At the DFT-PBE level, IrRhPt2O8 in Pmmm, No. 47 shows a mean Ir–neighbor distance (6 nearest neighbors) of 1.996 Å.